formula & case & functional & remark & result \\
\hline
hexagonal GaN & point defect Au$_{i}$, net spin moment: 0 μB for charge +1, 1 μB for charge 0, metastable defect configuration for charge +1 & DD-r2SCAN & - & total mass-weighted distortion ΔQ (+1/0) 5.50 amu^½ Å; largest single-atom relaxation between charge states +1 and 0 0.60 angstrom \\
α-quartz O$_{2}$Si & Sn$_{Si}$–V$_{O}$ center, μ$_{tot}$(q = -1) = 1 μB, μ$_{tot}$(q = -2) = 0 μB & r²SCAN & the same atoms are lower as another defect & total mass-weighted distortion ΔQ (-1/-2) 3.93 amu^½ Å; largest single-atom relaxation between charge states -1 and -2 0.38 angstrom \\
ferroelectric orthorhombic HfO$_{2}$ & point defect Ta$_{Hf}$, μ$_{tot}$(q = 0) = 1 μB, μ$_{tot}$(q = -1) = 2 μB & r²SCAN & - & total mass-weighted distortion ΔQ (0/-1) 1.46 amu^½ Å; largest single-atom relaxation between charge states 0 and -1 0.12 angstrom \\
O vacancy near an interface of the HfO$_{2}$/SiO$_{2}$/Si(110) stack & 0.6 Å into the amorphous SiO2 from interface 2, the first interface of SiO2 with HfO2, at a site bonded to 2 Hf + 1 Si & HSE06 & one site in one model; one charge is only metastable; not converged with the cell's size; this method missed its lab check; includes rebonding & mass-weighted distortion ΔQ (+2/+1) 11.0 amu^½ Å \\